Calculated properties

Compound & Case & Theory & Remark & ¹⁷O C_Q [MHz] & EFG tensor asymmetry \\
\hline
amorphous InGaZnO4 of low density (4.75 g/cm³) & O atom (neighbours Ga at 1.92 Å (which has 4 O), In at 2.19 Å (5 O), In at 2.23 Å (5 O), Zn at 2.23 Å (4 O); 3.85 Å from the defect) at an O vacancy (charge 0; the missing O was bonded to 2 Ga and 1 Zn; nearest metals Ga at 2.1 Å, Ga at 2.4 Å, Zn at 2.6 Å, In at 3.6 Å and In at 3.6 Å) & LAK on r2SCAN geometries & such values missed their lab check; a learned potential made the glass & 3.52 & 0.55 \\